Relaxed structures from a DFT study of Ni substituting for Ru at the Σ7 (321)[-111] symmetric tilt grain boundary in CsCl-type RuAl

They can include metastable forms and reference structures, such as a clean host or a free molecule. Learned potentials proposed many of the starting structures, and made any amorphous part.

A periodic cell (Al90NiRu89), relaxed in r2SCAN with the first 24 atoms held:
180
Lattice="8.6113 -6.4441 0 6.889 6.4441 0 0 0 24.3946" pbc="T T T"
Ru 3.424 -1.049 1.202
Ru 8.591 -1.049 1.202
Ru 13.757 -1.049 1.202
Al 6.037 -1.088 1.291
Al 11.203 -1.088 1.291
Al 7.759 5.356 1.291
Al 5.936 -0.895 22.916
Al 11.103 -0.895 22.916
Al 7.659 5.549 22.916
Ru 3.324 -0.909 22.984
Ru 8.491 -0.909 22.984
Ru 13.658 -0.909 22.984
Al 4.276 -3.051 24.081
Al 9.443 -3.051 24.081
Al 5.999 3.393 24.081
Ru 6.864 -3.088 24.207
Ru 12.03 -3.088 24.207
Ru 8.586 3.356 24.207
Al 7.646 -5.486 24.324
Al 4.201 0.958 24.324
Al 9.368 0.958 24.324
Ru 1.652 1.001 24.379
Ru 6.818 1.001 24.379
Ru 11.985 1.001 24.379
Ru 8.754 -5.121 2.078
Ru 5.309 1.324 2.077
Ru 10.476 1.322 2.077
Al 2.759 1.32 2.186
Al 7.925 1.318 2.185
Al 13.092 1.317 2.187
Ru 5.088 -2.87 2.716
Ru 10.256 -2.869 2.719
Ru 6.811 3.574 2.716
Al 7.679 -2.838 2.771
Al 4.234 3.607 2.772
Al 9.4 3.605 2.769
Ru 1.73 -0.53 3.625
Al 4.325 -0.53 3.638
Ru 6.897 -0.531 3.626
Al 9.492 -0.531 3.641
Ru 12.063 -0.532 3.627
Al 14.658 -0.532 3.638
Al 9.54 -4.657 4.495
Ru 6.949 -4.647 4.47
Ru 3.504 1.8 4.472
Al 6.095 1.786 4.493
Ru 8.67 1.798 4.468
Al 11.26 1.785 4.494
Ru 3.441 -2.364 5.185
Al 6.008 -2.37 5.171
Ru 8.608 -2.364 5.189
Al 11.177 -2.369 5.182
Ru 5.164 4.08 5.191
Al 7.73 4.072 5.171
Al 2.605 -0.057 6.019
Ru 5.189 -0.054 6.021
Al 7.772 -0.056 6.021
Ru 10.355 -0.057 6.025
Al 12.936 -0.061 6.02
Ru 6.911 6.386 6.021
Al 7.813 -4.187 6.873
Ru 10.384 -4.193 6.866
Al 4.369 2.261 6.881
Ru 6.934 2.252 6.863
Al 9.533 2.256 6.871
Ru 12.104 2.254 6.858
Al 4.3 -1.893 7.564
Ru 6.891 -1.904 7.585
Al 9.47 -1.896 7.57
Ru 12.066 -1.903 7.601
Ru 8.615 4.54 7.579
Al 6.026 4.551 7.577
Al 0.87 0.392 8.407
Ru 3.469 0.413 8.414
Al 6.041 0.398 8.409
Ru 8.633 0.412 8.417
Al 11.21 0.398 8.408
Ru 13.799 0.411 8.408
Al 6.15 -3.702 9.262
Ru 8.72 -3.708 9.3
Al 11.32 -3.698 9.268
Ru 5.279 2.745 9.329
Al 7.877 2.748 9.253
Ru 10.441 2.746 9.297
Al 2.49 -1.444 9.906
Al 7.665 -1.445 9.909
Ru 5.103 -1.465 9.981
Ru 10.282 -1.465 9.983
Al 12.861 -1.44 9.954
Ru 6.828 4.977 10.004
Al 7.804 -5.516 10.721
Al 4.357 0.95 10.732
Al 9.531 0.961 10.725
Ru 1.795 0.975 10.804
Ru 6.958 1.008 10.819
Ru 12.143 0.958 10.789
Al 9.483 -3.338 12.023
Al 11.21 3.079 12.018
Ru 6.902 -3.345 12.064
Ru 3.479 -0.951 12.146
Al 6.102 -0.93 12.12
Ru 8.647 -0.929 12.144
Al 11.269 -0.923 12.114
Ni 13.761 -0.861 12.119
Ru 3.454 3.13 12.086
Ru 8.601 3.143 12.071
Al 6.019 3.238 12.08
Al 7.776 5.543 12.124
Ru 1.754 1.038 13.41
Ru 12.107 1.023 13.405
Ru 6.926 1.056 13.397
Al 7.766 -5.452 13.492
Al 4.32 1.042 13.491
Al 9.498 1.059 13.49
Ru 6.78 5.051 14.239
Ru 5.045 -1.363 14.263
Ru 10.232 -1.363 14.252
Al 12.819 -1.343 14.286
Al 2.427 -1.344 14.354
Al 7.605 -1.348 14.351
Ru 8.685 -3.61 14.897
Ru 5.244 2.845 14.889
Ru 10.413 2.853 14.909
Al 6.112 -3.622 14.953
Al 11.279 -3.611 14.95
Al 7.839 2.823 14.97
Al 0.827 0.499 15.817
Ru 3.428 0.519 15.813
Al 6.004 0.512 15.821
Ru 8.601 0.516 15.808
Al 11.176 0.514 15.81
Ru 13.76 0.516 15.812
Ru 6.836 -1.798 16.645
Ru 12.014 -1.793 16.619
Al 4.246 -1.785 16.675
Al 9.417 -1.794 16.66
Ru 8.561 4.646 16.654
Al 5.973 4.661 16.661
Al 7.764 -4.074 17.35
Ru 10.33 -4.082 17.361
Al 4.316 2.377 17.351
Ru 6.883 2.366 17.368
Al 9.486 2.371 17.355
Ru 12.053 2.366 17.371
Ru 8.583 -6.377 18.205
Al 2.556 0.067 18.205
Ru 5.139 0.07 18.205
Al 7.724 0.067 18.201
Ru 10.306 0.065 18.197
Al 12.888 0.063 18.2
Ru 3.391 -2.238 19.044
Al 5.961 -2.24 19.042
Ru 8.558 -2.238 19.036
Al 11.132 -2.24 19.026
Ru 5.114 4.207 19.037
Al 7.683 4.202 19.044
Ru 6.878 -4.517 19.763
Al 9.468 -4.526 19.756
Ru 3.432 1.929 19.764
Al 6.021 1.916 19.758
Ru 8.599 1.926 19.767
Al 11.187 1.913 19.756
Ru 1.679 -0.387 20.59
Al 4.271 -0.369 20.592
Ru 6.846 -0.387 20.589
Al 9.438 -0.37 20.587
Ru 12.012 -0.389 20.586
Al 14.603 -0.371 20.593
Al 7.629 -2.709 21.445
Al 4.184 3.737 21.445
Al 9.35 3.735 21.448
Ru 5.058 -2.698 21.467
Ru 10.226 -2.695 21.463
Ru 6.781 3.747 21.467
Al 2.626 1.487 22.092
Al 7.793 1.485 22.092
Al 12.96 1.483 22.09
Ru 8.636 -4.946 22.173
Ru 5.191 1.497 22.174
Ru 10.358 1.496 22.173

A periodic cell (Al90NiRu89), relaxed in r2SCAN with the first 24 atoms held:
180
Lattice="8.6113 -6.4441 0 6.889 6.4441 0 0 0 24.3946" pbc="T T T"
Ru 3.424 -1.049 1.202
Ru 8.591 -1.049 1.202
Ru 13.757 -1.049 1.202
Al 6.037 -1.088 1.291
Al 11.203 -1.088 1.291
Al 7.759 5.356 1.291
Al 5.936 -0.895 22.916
Al 11.103 -0.895 22.916
Al 7.659 5.549 22.916
Ru 3.324 -0.909 22.984
Ru 8.491 -0.909 22.984
Ru 13.658 -0.909 22.984
Al 4.276 -3.051 24.081
Al 9.443 -3.051 24.081
Al 5.999 3.393 24.081
Ru 6.864 -3.088 24.207
Ru 12.03 -3.088 24.207
Ru 8.586 3.356 24.207
Al 7.646 -5.486 24.324
Al 4.201 0.958 24.324
Al 9.368 0.958 24.324
Ru 1.652 1.001 24.379
Ru 6.818 1.001 24.379
Ru 11.985 1.001 24.379
Ru 8.756 -5.144 2.079
Ru 5.313 1.298 2.08
Ru 10.481 1.301 2.08
Al 2.761 1.294 2.188
Al 7.929 1.293 2.19
Al 13.096 1.297 2.188
Ru 5.104 -2.893 2.709
Ru 10.27 -2.893 2.706
Ru 6.826 3.549 2.704
Al 7.691 -2.859 2.762
Al 4.246 3.584 2.759
Al 9.413 3.583 2.761
Ru 1.742 -0.564 3.625
Al 4.336 -0.566 3.637
Ru 6.908 -0.564 3.628
Al 9.502 -0.565 3.637
Ru 12.075 -0.562 3.625
Al 14.669 -0.565 3.634
Ru 6.965 -4.681 4.465
Al 9.555 -4.693 4.487
Al 6.11 1.749 4.489
Ru 3.52 1.761 4.462
Ru 8.688 1.761 4.466
Al 11.278 1.751 4.492
Ru 3.459 -2.406 5.184
Al 6.028 -2.412 5.176
Ru 8.625 -2.404 5.186
Al 11.191 -2.412 5.162
Ru 5.181 4.04 5.179
Al 7.747 4.032 5.164
Al 2.623 -0.104 6.013
Ru 5.209 -0.106 6.019
Al 7.789 -0.109 6.021
Ru 10.374 -0.104 6.02
Al 12.957 -0.102 6.012
Ru 6.928 6.341 6.014
Al 7.831 -4.236 6.863
Ru 10.401 -4.242 6.852
Al 4.386 2.203 6.855
Ru 6.959 2.2 6.854
Al 9.554 2.203 6.864
Ru 12.125 2.2 6.862
Al 4.328 -1.953 7.573
Ru 6.919 -1.964 7.601
Al 9.495 -1.951 7.578
Ru 12.085 -1.961 7.568
Al 6.05 4.496 7.566
Ru 8.638 4.481 7.576
Al 0.904 0.336 8.394
Al 6.077 0.336 8.404
Ru 8.666 0.349 8.407
Al 11.239 0.334 8.41
Ru 3.499 0.35 8.398
Ru 13.829 0.354 8.398
Al 11.334 -3.767 9.245
Al 6.157 -3.773 9.278
Ru 8.731 -3.78 9.287
Ru 5.29 2.667 9.266
Al 7.886 2.68 9.258
Ru 10.449 2.664 9.285
Al 2.547 -1.513 9.902
Al 7.744 -1.517 9.948
Al 12.884 -1.519 9.898
Ru 5.157 -1.524 9.986
Ru 10.339 -1.54 9.986
Ru 6.876 4.921 9.977
Al 7.84 -5.585 10.723
Al 9.578 0.848 10.735
Al 4.41 0.87 10.716
Ru 1.842 0.893 10.78
Ru 7.028 0.881 10.786
Ru 12.177 0.86 10.806
Al 9.5 -3.387 11.911
Al 6.08 3.046 11.851
Al 11.228 3.032 11.863
Ru 6.897 -3.387 12.039
Ru 3.496 3.059 11.966
Ru 8.647 3.091 12.011
Al 6.13 -0.969 12.137
Al 7.822 5.48 12.127
Ru 3.505 -1.017 12.183
Al 11.216 -1.004 12.193
Ru 13.786 -1.03 12.192
Ru 8.681 -1.006 12.255
Ru 12.049 1.024 13.418
Ru 1.757 1.051 13.379
Ru 6.89 1.065 13.405
Al 7.749 -5.368 13.489
Al 4.298 1.083 13.485
Al 9.452 1.066 13.484
Ru 5.01 -1.295 14.279
Ru 6.753 5.161 14.284
Al 2.402 -1.294 14.385
Al 7.571 -1.269 14.392
Al 12.75 -1.27 14.406
Ni 10.24 -1.24 14.384
Ru 8.683 -3.478 14.819
Al 6.082 -3.574 14.945
Al 11.239 -3.568 14.934
Ru 5.206 2.913 14.882
Ru 10.389 2.883 14.892
Al 7.8 2.869 14.953
Al 0.829 0.597 15.813
Ru 3.418 0.57 15.817
Al 5.986 0.575 15.828
Ru 8.587 0.564 15.81
Ru 13.762 0.584 15.816
Al 11.168 0.591 15.859
Ru 11.957 -1.751 16.637
Al 4.215 -1.751 16.68
Ru 6.811 -1.753 16.65
Al 9.379 -1.75 16.679
Al 5.937 4.697 16.677
Ru 8.53 4.691 16.656
Al 7.76 -4.018 17.342
Al 4.303 2.421 17.35
Ru 10.317 -4.03 17.361
Ru 6.867 2.409 17.373
Al 9.471 2.414 17.354
Ru 12.045 2.416 17.382
Ru 8.566 -6.337 18.199
Al 2.537 0.106 18.205
Ru 5.119 0.105 18.206
Al 7.704 0.102 18.206
Ru 10.282 0.102 18.207
Al 12.87 0.1 18.203
Ru 3.373 -2.206 19.047
Ru 8.541 -2.207 19.048
Al 11.114 -2.207 19.047
Ru 5.099 4.236 19.04
Al 7.665 4.235 19.046
Al 5.947 -2.203 19.051
Ru 6.864 -4.489 19.764
Al 9.453 -4.504 19.754
Al 6.006 1.944 19.758
Al 11.173 1.941 19.76
Ru 3.416 1.954 19.766
Ru 8.585 1.956 19.769
Ru 1.67 -0.364 20.593
Ru 6.837 -0.363 20.594
Ru 12.005 -0.363 20.594
Al 4.262 -0.345 20.593
Al 9.429 -0.345 20.595
Al 14.596 -0.347 20.588
Al 7.617 -2.696 21.448
Al 4.174 3.75 21.442
Al 9.339 3.749 21.448
Ru 5.047 -2.681 21.466
Ru 10.214 -2.682 21.465
Ru 6.769 3.763 21.465
Al 2.624 1.5 22.095
Al 7.79 1.5 22.097
Al 12.958 1.5 22.095
Ru 8.633 -4.936 22.175
Ru 5.187 1.51 22.176
Ru 10.353 1.511 22.178

A periodic cell (Al90NiRu89), relaxed in r2SCAN with the first 24 atoms held:
180
Lattice="8.6113 -6.4441 0 6.889 6.4441 0 0 0 24.3946" pbc="T T T"
Ru 3.424 -1.049 1.202
Ru 8.591 -1.049 1.202
Ru 13.757 -1.049 1.202
Al 6.037 -1.088 1.291
Al 11.203 -1.088 1.291
Al 7.759 5.356 1.291
Al 5.936 -0.895 22.916
Al 11.103 -0.895 22.916
Al 7.659 5.549 22.916
Ru 3.324 -0.909 22.984
Ru 8.491 -0.909 22.984
Ru 13.658 -0.909 22.984
Al 4.276 -3.051 24.081
Al 9.443 -3.051 24.081
Al 5.999 3.393 24.081
Ru 6.864 -3.088 24.207
Ru 12.03 -3.088 24.207
Ru 8.586 3.356 24.207
Al 7.646 -5.486 24.324
Al 4.201 0.958 24.324
Al 9.368 0.958 24.324
Ru 1.652 1.001 24.379
Ru 6.818 1.001 24.379
Ru 11.985 1.001 24.379
Ru 8.756 -5.135 2.078
Ru 5.312 1.31 2.077
Ru 10.479 1.31 2.078
Al 2.761 1.303 2.188
Al 7.928 1.305 2.186
Al 13.095 1.304 2.187
Ru 5.098 -2.884 2.709
Ru 10.265 -2.884 2.707
Ru 6.82 3.561 2.709
Al 7.686 -2.852 2.763
Al 4.241 3.593 2.763
Al 9.408 3.593 2.763
Al 4.334 -0.55 3.637
Al 9.499 -0.552 3.635
Al 14.666 -0.552 3.636
Ru 1.739 -0.549 3.627
Ru 6.905 -0.55 3.624
Ru 12.071 -0.549 3.626
Ru 6.958 -4.667 4.465
Al 9.55 -4.678 4.49
Ru 3.516 1.777 4.465
Al 6.105 1.764 4.489
Ru 8.683 1.776 4.463
Al 11.271 1.766 4.489
Ru 3.452 -2.386 5.184
Al 6.019 -2.393 5.168
Ru 8.62 -2.388 5.182
Al 11.184 -2.394 5.165
Al 7.74 4.048 5.167
Ru 5.172 4.055 5.183
Al 2.619 -0.082 6.021
Ru 5.202 -0.084 6.019
Al 7.783 -0.085 6.013
Ru 10.368 -0.084 6.016
Al 12.952 -0.083 6.019
Ru 6.925 6.36 6.015
Al 7.825 -4.219 6.862
Ru 10.395 -4.219 6.858
Al 4.379 2.222 6.87
Ru 6.95 2.222 6.853
Al 9.545 2.23 6.863
Ru 12.115 2.223 6.855
Al 4.318 -1.922 7.569
Ru 6.912 -1.937 7.575
Al 9.486 -1.929 7.571
Ru 12.073 -1.939 7.577
Al 6.038 4.518 7.561
Ru 8.626 4.511 7.581
Al 0.901 0.375 8.406
Ru 3.469 0.383 8.428
Al 6.056 0.366 8.403
Ru 8.656 0.376 8.401
Al 11.232 0.355 8.401
Ru 13.829 0.377 8.41
Ru 8.725 -3.759 9.293
Al 6.162 -3.737 9.251
Al 11.312 -3.744 9.261
Ru 5.275 2.712 9.288
Al 7.879 2.703 9.252
Ru 10.457 2.688 9.284
Al 2.547 -1.51 9.898
Al 7.705 -1.49 9.903
Al 12.868 -1.476 9.903
Ru 5.151 -1.506 9.973
Ru 10.308 -1.506 9.988
Ru 6.877 4.952 9.969
Al 7.833 -5.537 10.729
Ni 1.859 0.901 10.729
Al 4.407 0.918 10.703
Al 9.557 0.9 10.727
Ru 7.011 0.919 10.792
Ru 12.154 0.945 10.8
Al 9.506 -3.429 11.842
Al 6.052 3.072 11.911
Ru 6.921 -3.339 12.018
Ru 3.451 3.061 11.954
Ru 8.623 3.113 12.03
Al 11.216 3.136 11.973
Al 11.298 -0.961 12.127
Ru 3.452 -0.886 12.116
Al 6.095 -0.942 12.124
Al 7.838 5.546 12.102
Ru 8.676 -1.001 12.185
Ru 13.841 -0.977 12.171
Ru 6.916 1.048 13.398
Ru 1.739 1.076 13.367
Ru 12.079 1.052 13.397
Al 7.757 -5.352 13.489
Al 4.308 1.065 13.493
Al 9.469 1.089 13.483
Ru 5.022 -1.354 14.262
Al 2.422 -1.307 14.335
Ru 10.179 -1.312 14.272
Ru 6.751 5.117 14.254
Al 7.558 -1.31 14.378
Al 12.744 -1.306 14.377
Ru 8.671 -3.545 14.918
Ru 5.232 2.877 14.897
Ru 10.403 2.875 14.909
Al 6.096 -3.6 14.961
Al 11.252 -3.594 14.96
Al 7.817 2.853 14.951
Ru 3.416 0.55 15.808
Al 5.987 0.536 15.819
Ru 8.589 0.547 15.815
Al 11.165 0.547 15.829
Ru 13.763 0.547 15.815
Al 0.835 0.555 15.797
Ru 8.546 4.674 16.637
Al 4.228 -1.758 16.676
Ru 6.816 -1.776 16.663
Al 9.395 -1.762 16.688
Ru 11.986 -1.775 16.652
Al 5.956 4.678 16.67
Ru 10.321 -4.057 17.375
Al 7.756 -4.049 17.359
Al 4.309 2.395 17.352
Ru 6.875 2.385 17.365
Al 9.473 2.398 17.357
Ru 12.043 2.39 17.374
Ru 8.577 -6.358 18.198
Al 2.547 0.084 18.201
Ru 5.128 0.088 18.205
Al 7.714 0.088 18.207
Ru 10.297 0.089 18.209
Al 12.883 0.087 18.205
Ru 3.38 -2.22 19.044
Al 11.118 -2.223 19.048
Ru 5.104 4.223 19.041
Al 7.675 4.219 19.037
Al 5.949 -2.223 19.053
Ru 8.546 -2.221 19.05
Ru 6.869 -4.502 19.769
Al 9.457 -4.517 19.76
Ru 3.425 1.942 19.765
Al 6.015 1.931 19.758
Ru 8.591 1.943 19.768
Al 11.18 1.93 19.761
Ru 1.674 -0.376 20.589
Al 4.266 -0.357 20.594
Ru 6.841 -0.374 20.593
Al 9.433 -0.356 20.594
Ru 12.008 -0.375 20.592
Al 14.601 -0.357 20.588
Al 4.178 3.743 21.446
Al 9.345 3.743 21.448
Ru 5.053 -2.69 21.469
Al 7.622 -2.703 21.451
Ru 10.22 -2.69 21.468
Ru 6.774 3.757 21.465
Al 2.625 1.491 22.093
Al 7.791 1.495 22.095
Al 12.959 1.492 22.094
Ru 8.634 -4.942 22.176
Ru 5.19 1.505 22.176
Ru 10.356 1.503 22.177

A periodic cell (Al90NiRu89), relaxed in r2SCAN with the first 24 atoms held:
180
Lattice="8.6113 -6.4441 0 6.889 6.4441 0 0 0 24.3946" pbc="T T T"
Ru 3.424 -1.049 1.202
Ru 8.591 -1.049 1.202
Ru 13.757 -1.049 1.202
Al 6.037 -1.088 1.291
Al 11.203 -1.088 1.291
Al 7.759 5.356 1.291
Al 5.936 -0.895 22.916
Al 11.103 -0.895 22.916
Al 7.659 5.549 22.916
Ru 3.324 -0.909 22.984
Ru 8.491 -0.909 22.984
Ru 13.658 -0.909 22.984
Al 4.276 -3.051 24.081
Al 9.443 -3.051 24.081
Al 5.999 3.393 24.081
Ru 6.864 -3.088 24.207
Ru 12.03 -3.088 24.207
Ru 8.586 3.356 24.207
Al 7.646 -5.486 24.324
Al 4.201 0.958 24.324
Al 9.368 0.958 24.324
Ru 1.652 1.001 24.379
Ru 6.818 1.001 24.379
Ru 11.985 1.001 24.379
Ru 8.754 -5.114 2.076
Ru 5.309 1.33 2.076
Ru 10.474 1.331 2.073
Al 2.759 1.325 2.184
Al 7.925 1.326 2.183
Al 13.092 1.325 2.186
Ru 5.083 -2.863 2.716
Ru 10.25 -2.864 2.717
Ru 6.803 3.581 2.718
Al 7.672 -2.833 2.768
Al 4.228 3.613 2.775
Al 9.394 3.611 2.767
Ru 1.725 -0.522 3.623
Al 4.32 -0.521 3.636
Ru 6.893 -0.52 3.624
Al 9.488 -0.52 3.637
Ru 12.059 -0.521 3.624
Al 14.654 -0.522 3.642
Ru 6.943 -4.635 4.472
Al 9.534 -4.65 4.497
Ru 3.496 1.808 4.468
Al 6.087 1.798 4.494
Ru 8.664 1.81 4.466
Al 11.253 1.794 4.491
Ru 3.43 -2.354 5.183
Al 6 -2.355 5.164
Ru 8.599 -2.354 5.181
Al 11.169 -2.357 5.172
Ru 5.157 4.09 5.191
Al 7.72 4.085 5.172
Al 2.595 -0.042 6.016
Ru 5.179 -0.042 6.016
Al 7.766 -0.042 6.023
Ru 10.344 -0.046 6.021
Al 12.929 -0.047 6.023
Ru 6.903 6.403 6.025
Ru 12.101 2.274 6.849
Al 7.815 -4.168 6.886
Ru 10.378 -4.172 6.866
Al 4.36 2.277 6.875
Ru 6.929 2.265 6.861
Al 9.524 2.266 6.874
Al 4.289 -1.88 7.555
Ru 6.884 -1.89 7.576
Al 9.452 -1.885 7.557
Ru 12.03 -1.885 7.604
Al 6.009 4.562 7.563
Ru 8.605 4.558 7.579
Al 0.869 0.435 8.414
Ru 3.459 0.429 8.408
Al 6.031 0.412 8.396
Ru 8.641 0.41 8.435
Al 11.214 0.431 8.378
Ru 13.803 0.433 8.416
Al 6.143 -3.686 9.254
Al 11.3 -3.679 9.27
Ru 5.258 2.765 9.31
Al 7.863 2.762 9.251
Ru 10.439 2.753 9.296
Ru 8.727 -3.627 9.351
Al 2.477 -1.427 9.9
Al 7.626 -1.425 9.885
Ni 10.286 -1.411 9.905
Al 12.822 -1.425 9.89
Ru 5.076 -1.45 9.971
Ru 6.819 5.003 9.972
Al 7.807 -5.471 10.723
Al 4.349 0.966 10.722
Al 9.515 0.994 10.735
Ru 1.799 1 10.815
Ru 6.94 1.004 10.787
Ru 12.108 0.97 10.78
Ru 8.67 -0.946 12.04
Ru 6.874 -3.354 12.058
Al 9.465 -3.35 12.126
Ru 3.487 -0.95 12.136
Al 6.112 -0.931 12.103
Al 11.216 -0.943 12.07
Ru 13.782 -0.947 12.122
Ru 3.444 3.104 12.082
Al 6.038 3.1 12.1
Ru 8.612 3.123 12.083
Al 11.197 3.085 12.08
Al 7.806 5.524 12.118
Ru 1.783 1.017 13.422
Ru 6.959 1.011 13.404
Ru 12.109 1.007 13.4
Al 7.781 -5.427 13.495
Al 4.349 1.036 13.492
Al 9.512 0.994 13.487
Ru 5.071 -1.381 14.251
Al 7.654 -1.366 14.304
Ru 10.252 -1.408 14.256
Al 12.783 -1.366 14.347
Ru 6.784 5.055 14.261
Al 2.448 -1.37 14.351
Al 6.116 -3.636 14.946
Ru 8.695 -3.624 14.914
Ru 5.257 2.829 14.92
Ru 10.417 2.821 14.903
Al 11.29 -3.639 14.976
Al 7.845 2.805 14.957
Al 0.849 0.489 15.826
Ru 3.449 0.497 15.815
Al 6.023 0.493 15.813
Ru 8.613 0.497 15.811
Al 11.182 0.487 15.813
Ru 13.775 0.502 15.817
Ru 6.855 -1.811 16.625
Ru 8.572 4.629 16.65
Al 4.262 -1.806 16.665
Al 9.431 -1.802 16.664
Ru 12.021 -1.813 16.655
Al 5.984 4.646 16.675
Al 7.769 -4.083 17.359
Ru 10.338 -4.094 17.372
Ru 6.895 2.35 17.367
Ru 12.061 2.348 17.364
Al 4.327 2.355 17.362
Al 9.495 2.355 17.355
Ru 8.592 -6.388 18.209
Al 2.567 0.054 18.204
Ru 5.15 0.053 18.202
Al 7.732 0.051 18.2
Ru 10.315 0.054 18.205
Al 12.899 0.055 18.207
Al 5.973 -2.252 19.031
Al 11.136 -2.252 19.045
Ru 3.4 -2.249 19.04
Ru 8.566 -2.247 19.039
Ru 5.122 4.196 19.046
Al 7.691 4.191 19.044
Ru 6.884 -4.525 19.767
Al 9.473 -4.536 19.761
Ru 3.44 1.917 19.769
Al 6.029 1.905 19.758
Ru 8.607 1.917 19.765
Al 11.196 1.907 19.757
Ru 1.685 -0.395 20.59
Al 4.276 -0.379 20.59
Ru 6.851 -0.396 20.587
Al 9.442 -0.379 20.592
Ru 12.018 -0.394 20.59
Al 14.609 -0.378 20.594
Al 7.634 -2.713 21.447
Al 4.188 3.73 21.45
Al 9.356 3.73 21.447
Ru 5.065 -2.702 21.466
Ru 10.231 -2.702 21.47
Ru 6.786 3.74 21.47
Al 2.629 1.48 22.092
Al 7.797 1.479 22.09
Al 12.963 1.482 22.092
Ru 8.638 -4.951 22.174
Ru 5.195 1.492 22.174
Ru 10.362 1.493 22.173
